Q: What does r²SCAN on HSE06 geometries give for Nb_Zr–Cl_O in monoclinic zirconium oxide [P21/c, no. 14] (charge +1, spin 1/2, on the O site with 3 Zr at a mean 2.09 Å, about C1 symmetry, nucleus: O with 1 Nb at 2.03 Å and 3 Zr at 2.16 to 2.29 Å, 2.03 Å from the atom with the most spin) (remark: in a test radical the isotropic part was over 25% off the all-electron value)?
A: The ¹⁷O Fermi contact term is -6.07 MHz and the uniaxial hyperfine constant b of the oxygen-17 nucleus (A∥ = a + 2b) is -7.98 MHz.

Q: What does DD-PBE0 on HSE06 geometries give for Ti_Hf–Sn_Hf in monoclinic hafnium dioxide (charge +1, spin 1/2, about C1 symmetry, nucleus: O with 1 Ti at 2.06 Å, 1 Hf at 2.23 Å and 1 Sn at 2.27 Å, with the most spin)?
A: The ¹⁷O Fermi contact term is -45.2 MHz, the uniaxial hyperfine constant b of the oxygen-17 nucleus (A∥ = a + 2b) is -121 MHz, the CQ(¹⁷O) is -13.3 MHz and the spin density integrated over the atom's Voronoi cell is 0.817 electrons.